{"compound": "the reaction cyclo[C(C(CH2)(CH3))CHCHC(CH2)CHCH]* → cyclo[C(C(CH)(CH3))CHCHC(CH2)CHCH]* + H* on Ru(0001)", "method": "optB88-vdW//rev-vdW-DF2", "remark": "not checked against measurements", "reaction energy at infinite separation of the adsorbed species [eV]": -0.17}
{"compound": "reaction Al(N(CH3)2)(CH3)2* → Al(N(CH3)2)(CH3)* + CH3* on Mo(321)", "method": "rev-vdW-DF2", "remark": "this method puts whole depositions too far uphill", "reaction energy at infinite separation of the adsorbed species [eV]": -0.61}